Simulation summary

Compound	Case	Theory	Remark	Result
NO* + * → N* + O* on Cu(111), with * a surface site	-	optB88-vdW//rev-vdW-DF2	not checked against measurements	reaction energy at infinite separation of the adsorbed species -0.20 eV
monoclinic hafnia	N<sub>i</sub>, charge 0, spin 1/2, about C1 symmetry, nucleus: Hf with 7 O at 2.07 to 2.30 Å and 1 N at 2.21 Å, 2.21 Å from the atom with the most spin	PBEsol on HSE06 geometries	-	spin density integrated over the atom's Voronoi cell -0.005 electrons